Computed values

With HSE06 ΔSCF on r²SCAN+rVV10 geometries, we obtain for a Se atom (in HSe; bonded to H, and to Al of the surface) of reacted H2Se (split into HSe (on Al) and H (on O)) on clean (0001)-oriented α-Al2O3 surface (adsorption density 0.73 nm⁻²) (remark: not checked against measurements; other products may be lower) a Se 3d5/2 binding energy shift relative to Se bonded to 2 H in gas-phase H2Se of -3.04 eV.